Formula	Symmetry	Case	Method	Remark	Substitution energy [eV]
bridgmanite (magnesium metasilicate)	Pnma	As dopant on an O site (4-fold site), 1 of 24 replaced	HSE06	-	11.20
Sc2Sb2S3Se3	R3m	Cl dopant on a S site (site 1 of 3), 1 of 12 replaced	PET-MAD-S 1.6+D3(BJ) (machine-learned potential)	-	-0.76
RbCl2F	Cm	Br dopant on a F site, 1 of 9 replaced	PBEsol	-	1.61
ScO2	C2/m	P substituting for O (next to 4 Sc), 1 in 16	LDA	doubtful: it includes the strain energy of another functional's geometry	5.55
AgRhF6	R-3	Sb dopant on an Ag site, 1 of 4 replaced	PET-OMat-S (machine-learned potential)	-	-4.05
scandium monotelluride (ScTe)	P63/mmc	N dopant on a Te site (site 2 of 2), 1 of 16 replaced	HSE06	doubtful	1.10
Ga5CoSr	P4/mmm	Hf dopant on a Sr site, 1 of 4 replaced	r2SCAN+SOC	-	-1.15
CuSc8C4	P-1	Mg dopant on a Sc site (site 1 of 2), 1 of 16 replaced	PBEsol	doubtful: it relaxed to a cell whose proportions differ from the given one's by over 8%	0.87
CsHPtF6	C2	Sb dopant on a Pt site, 1 of 4 replaced	r2SCAN+rVV10	-	-3.81
ZrZnInAl	Pmmm	Co substituting for Zn, 1 in 8	PBEsol	-	0.53
2H-silicon	-	substitutional Cu atom, 1 of 72 replaced	r²SCAN	doubtful	1.89
HfCa2O4	Pbam	Zr dopant on a Hf site, 1 of 4 replaced	r²SCAN	doubtful	0.21
WC-type molybdenum monocarbide	-	Ag dopant on a Mo site, 1 of 18 replaced	BLYP	doubtful: it includes the strain energy of another functional's geometry	5.08
reidite (ZrSiO4)	I41/a	Cr substituting for Si, 1 in 8	HSE06	-	3.31
Tl2PdBr2Cl4	I4/mmm	Zn dopant on a Tl site, 1 of 8 replaced	HSE06	doubtful: it includes the strain energy of another functional's geometry	1.30
AgCa2NaBr6	R3	Mg dopant on a Ca site (site 1 of 2), 1 of 6 replaced	r²SCAN	-	1.99
Ni2MoW	P4/mmm	Fe dopant on a W site, 1 of 8 replaced	PBEsol	-	0.13
WCo2Si2	I4/mmm	Mo dopant on a W site, 1 of 5 replaced	PET-OMat-S (machine-learned potential)	-	-0.53
orthorhombic copper germanium selenide	-	Cd dopant on a Ge site, 1 of 5 replaced	HSE06	-	0.20
L12 ZrAl3	Pm-3m	V substituting for Zr, 1 in 8	PET-OMAD-S (machine-learned potential)	-	1.61
Ga6P2AsSb3	P3m1	Si dopant on a Sb site (site 2 of 3), 1 of 9 replaced	PET-OMat-S (machine-learned potential)	-	0.34
stannite Cu2CdSnSe4	I-42m	As substituting for Se, 1 in 16	HSE06	doubtful: it includes the strain energy of another functional's geometry	1.52
ScPt2Si2	P4/nmm	Sn substituting for Si (4-fold site), 1 in 16	SevenNet-l3i5 (machine-learned potential)	-	0.59
AgCuSb	P4/nmm	As substituting for Sb, 1 in 8	r²SCAN	-	0.09